Calculated properties

We ran sX-LDA on BaAg₂HfSe₄ (001) (I222) (film thickness 12.8 Å) and found that its electron affinity is 3.90 eV.
We ran r²SCAN on NaRuPb₂O₆ (001) (P2₁/c) (film thickness 8.1 Å) (remark: doubtful: the cells may differ in a second way, such as a distortion that only some of them made, so their differences needn't come from the stated change) and found that its magnetic moment is 0.12 μB per atom.
When a (101) film of Cu2Al5 (about 8 Å thick, with Ni for the outermost Cu) is calculated with HSE06, the density of states within about 0.2 eV of the Fermi level is 0.327 states/eV per atom.
When CN (Pnnm) is calculated with PBEsol, the calculated band gap is 3.76 eV.
When Ta₂AgAl₃ (P6₃/mmc) is calculated with EAM (force field) (remark: doubtful: it relaxed to a cell whose proportions differ from the given one's by over 8%), the lowest optical phonon at the zone centre (negative if imaginary) is -63.33 cm⁻¹.
When CoCu₃Al (110) (I4mm) (film thickness 7.5 Å) is calculated with PBEsol, the surface energy is 1.73 J/m².
We ran r2SCAN+D3(BJ) on TaMo₂ReSe₈ (Pmm2) and found that its Poisson's ratio (Hill average) is 0.218.
When a (001) thin film of MgHf₄N₅ (~9 Å thick ({100} of the parent cubic lattice), outermost Mg replaced by Zn) is calculated with rev-vdW-DF2, the work function is 2.27 eV.
We ran r²SCAN on Mo_W in WCrO₄ (Cmmm) (site fraction 1/4) (remark: not the ground state; doubtful: the cells may differ in a second way, such as a distortion that only some of them made, so their differences needn't come from the stated change) and found that its substitution energy is 0.04 eV.
When a neutral Sr-on-Zn antisite in SrIrZnO5 (C2/c) (32-atom cell) is calculated with r2SCAN+D3(BJ), the density of states within about 0.4 eV of the Fermi level is 0.204 states/eV per atom, the spin polarisation near the Fermi level is 28.49 %, the net spin moment of the cell is 11.9 μB and the largest spin moment on one atom is 1.241 μB.
When Mg₃CdCu₆Ga₂ (P3m1) is calculated with r2SCAN+D4, the density of states within about 0.4 eV of the Fermi level is 0.225 states/eV per atom.
We ran HSE06 on Ti₃VO₈ (C222) and found that its calculated band gap is 2.36 eV.